{"compound": "HfZr3Re6Zn2", "space_group": "P3m1", "method": "r²SCAN", "remark": "the magnetic order is undecided", "largest atomic moment [μB]": 0.17, "magnetisation [T]": 0.01, "size of the spin polarisation at Fermi level [%]": 2, "lead of parallel spins over the best other order [meV per magnetic atom]": 0.0}
{"compound": "BaGdTe₂", "space_group": "P6₃/mmc, hexagonal", "method": "r²SCAN", "remark": "the magnetic order is undecided", "largest atomic moment [μB]": 7.35, "magnetisation [T]": 0.00, "size of the spin polarisation at Fermi level [%]": 0.00, "lead of parallel spins over the best other order [meV per magnetic atom]": -2}
{"compound": "NaRuO2F2", "space_group": "P-421m", "method": "r²SCAN", "largest atomic moment [μB]": 1.18, "magnetisation [T]": 0.00, "lead of parallel spins over the best other order [meV per magnetic atom]": -224}
{"compound": "Ga3MoO6", "space_group": "P21/m", "method": "r2SCAN+U", "largest atomic moment [μB]": 1.69, "magnetisation [T]": 0.00, "lead of parallel spins over the best other order [meV per magnetic atom]": -101}
{"compound": "Na₄NbO₅", "space_group": "P-1, triclinic", "method": "r²SCAN", "remark": "the magnetic order is undecided", "largest atomic moment [μB]": 0.57, "magnetisation [T]": 0.09, "lead of parallel spins over the best other order [meV per magnetic atom]": 0.0}
{"compound": "CoRh₃O₆", "space_group": "Pnma, orthorhombic", "method": "r2SCAN+U", "largest atomic moment [μB]": 2.32, "magnetisation [T]": 0.22, "size of the spin polarisation at Fermi level [%]": 97, "lead of parallel spins over the best other order [meV per magnetic atom]": 9}
{"compound": "Mn₃Co₄Al", "space_group": "Im-3m, cubic", "method": "r²SCAN", "largest atomic moment [μB]": 2.97, "magnetisation [T]": 1.54, "size of the spin polarisation at Fermi level [%]": 88, "lead of parallel spins over the best other order [meV per magnetic atom]": 64}
{"compound": "Bi₂CoO₅", "space_group": "Cmc2₁, orthorhombic", "method": "r2SCAN+U+rVV10", "largest atomic moment [μB]": 2.87, "magnetisation [T]": 0.00, "lead of parallel spins over the best other order [meV per magnetic atom]": -252}
{"compound": "Mn2VTe5", "space_group": "C2", "method": "r2SCAN+rVV10", "largest atomic moment [μB]": 4.24, "magnetisation [T]": 0.60, "size of the spin polarisation at Fermi level [%]": 100, "lead of parallel spins over the best other order [meV per magnetic atom]": 14}
{"compound": "MnGa", "space_group": "P21", "experimental value": "MnGa (L1_0, P4/mmm): saturation magnetisation = 0.78 T", "method": "r²SCAN", "largest atomic moment [μB]": 3.52, "magnetisation [T]": 0.00, "size of the spin polarisation at Fermi level [%]": 0.00, "lead of parallel spins over the best other order [meV per magnetic atom]": -39.4}
{"compound": "CsAgCoF6", "space_group": "P-1", "method": "r2SCAN+U", "largest atomic moment [μB]": 3.08, "magnetisation [T]": 0.00, "lead of parallel spins over the best other order [meV per magnetic atom]": -42}
{"compound": "Ni3Pd9B2", "space_group": "P-3m1", "method": "r²SCAN", "largest atomic moment [μB]": 1.30, "magnetisation [T]": 0.00, "size of the spin polarisation at Fermi level [%]": 0.00, "lead of parallel spins over the best other order [meV per magnetic atom]": -23}
{"compound": "FePdPt", "space_group": "I4mm, tetragonal", "method": "r²SCAN", "largest atomic moment [μB]": 3.35, "magnetisation [T]": 1.06, "size of the spin polarisation at Fermi level [%]": 49, "lead of parallel spins over the best other order [meV per magnetic atom]": 26}
{"compound": "Fe₂W₂O₉", "space_group": "Cmc2₁, orthorhombic", "method": "r2SCAN+U", "largest atomic moment [μB]": 3.68, "magnetisation [T]": 0.00, "lead of parallel spins over the best other order [meV per magnetic atom]": -172}
{"compound": "K₃FeO₂", "space_group": "P4₁2₁2, tetragonal", "method": "r²SCAN", "largest atomic moment [μB]": 2.50, "magnetisation [T]": 0.00, "lead of parallel spins over the best other order [meV per magnetic atom]": -6}
{"compound": "Na9Fe4Mo5O24(PO4)", "space_group": "R3m", "method": "r2SCAN+U", "largest atomic moment [μB]": 3.81, "lead of parallel spins over the best other order [meV per magnetic atom]": -208}
{"compound": "MnAuSi₂", "space_group": "Amm2, orthorhombic", "method": "r²SCAN", "largest atomic moment [μB]": 2.15, "magnetisation [T]": 0.00, "size of the spin polarisation at Fermi level [%]": 0.00, "lead of parallel spins over the best other order [meV per magnetic atom]": -135}
{"compound": "Ni₃PdSb₃", "space_group": "R-3m, rhombohedral", "method": "r2SCAN+rVV10", "largest atomic moment [μB]": 0.75, "size of the spin polarisation at Fermi level [%]": 16}
{"compound": "LiCuMnGeO₄", "space_group": "I-4, tetragonal", "method": "r2SCAN+U", "remark": "the magnetic order is undecided", "largest atomic moment [μB]": 4.06, "magnetisation [T]": 0.00, "lead of parallel spins over the best other order [meV per magnetic atom]": 0.0}
{"compound": "MnCuZnP2", "space_group": "Pm", "method": "r2SCAN+rVV10", "largest atomic moment [μB]": 2.88, "magnetisation [T]": 0.00, "size of the spin polarisation at Fermi level [%]": 0.00, "lead of parallel spins over the best other order [meV per magnetic atom]": -33}
{"compound": "CuTaF₈", "space_group": "P-1, triclinic", "method": "r2SCAN+rVV10", "largest atomic moment [μB]": 1.18, "magnetisation [T]": 0.00, "lead of parallel spins over the best other order [meV per magnetic atom]": -111}
{"compound": "Nb₅Co₄Ge", "space_group": "C2/m, monoclinic", "method": "r²SCAN", "remark": "the magnetic order is undecided", "largest atomic moment [μB]": 1.99, "magnetisation [T]": 0.23, "size of the spin polarisation at Fermi level [%]": 5, "lead of parallel spins over the best other order [meV per magnetic atom]": -4}
{"compound": "Y₃N", "space_group": "P-3m1, trigonal", "method": "r²SCAN", "largest atomic moment [μB]": 0.34, "magnetisation [T]": 0.00, "size of the spin polarisation at Fermi level [%]": 0.00, "lead of parallel spins over the best other order [meV per magnetic atom]": -11}
{"compound": "CoGaSb2", "space_group": "P-1", "method": "r2SCAN+rVV10", "largest atomic moment [μB]": 0.93, "magnetisation [T]": 0.04, "size of the spin polarisation at Fermi level [%]": 6, "lead of parallel spins over the best other order [meV per magnetic atom]": 7}
{"compound": "MoMn₂", "space_group": "P6₃/mmc, hexagonal", "method": "r²SCAN", "largest atomic moment [μB]": 2.87, "magnetisation [T]": 0.00, "size of the spin polarisation at Fermi level [%]": 0.00}
{"compound": "CaMo₄Au₂", "space_group": "I4/mmm, tetragonal", "method": "r²SCAN", "largest atomic moment [μB]": 0.96, "magnetisation [T]": 0.00, "size of the spin polarisation at Fermi level [%]": 0.00, "lead of parallel spins over the best other order [meV per magnetic atom]": -41}
{"compound": "Mg₂Ta₂O₅", "space_group": "Im-3m, cubic", "method": "r²SCAN", "remark": "the magnetic order is undecided", "largest atomic moment [μB]": 0.11, "magnetisation [T]": 0.08, "size of the spin polarisation at Fermi level [%]": 100}
{"compound": "Sr₂BiFeO₆", "space_group": "Cmc2₁, orthorhombic", "method": "r2SCAN+U", "largest atomic moment [μB]": 2.31, "magnetisation [T]": 0.21, "lead of parallel spins over the best other order [meV per magnetic atom]": 2}
{"compound": "Cu₂SiO₄", "space_group": "I4₁/amd, tetragonal", "method": "r2SCAN+U", "largest atomic moment [μB]": 0.71, "magnetisation [T]": 0.00, "lead of parallel spins over the best other order [meV per magnetic atom]": -7}
{"compound": "Mn5PtAs2", "space_group": "I4/mmm", "method": "r2SCAN+rVV10", "largest atomic moment [μB]": 3.98, "magnetisation [T]": 0.33, "size of the spin polarisation at Fermi level [%]": 22, "lead of parallel spins over the best other order [meV per magnetic atom]": -175}
{"compound": "Ni₂HfZrS₆", "space_group": "P-3m1, trigonal", "method": "r2SCAN+rVV10", "largest atomic moment [μB]": 1.25, "magnetisation [T]": 0.00, "size of the spin polarisation at Fermi level [%]": 0.00}
{"compound": "BeMn₈SiB₁₀O₂₄Te₂", "space_group": "P-4, tetragonal", "method": "r2SCAN+U", "largest atomic moment [μB]": 4.09, "magnetisation [T]": 0.00, "lead of parallel spins over the best other order [meV per magnetic atom]": -20}